DFT results

r2SCAN, quasi-harmonic to first order predicts that monoclinic lanthanum(III) tungstate (La2W3O12) (C2/c) has an αV/3 at 300 K (r2SCAN) of 6.4 ×10⁻⁶ K⁻¹, an average linear thermal expansion coefficient from 300 to 1000 K calculated with r2SCAN of 7.2 ×10⁻⁶ K⁻¹, a thermodynamic Gruneisen parameter γth at T = 300 K from the r2SCAN meta-GGA of 0.58, a thermal pressure coefficient αK_T at 300 K calculated with r²SCAN of 1.18 MPa/K, a coefficient of thermal expansion αa in the a direction at 300 K calculated with r2SCAN of 1.5 ×10⁻⁶ K⁻¹ and a linear thermal expansion coefficient along the b axis at 300 K (r2SCAN) of 9.4 ×10⁻⁶ K⁻¹.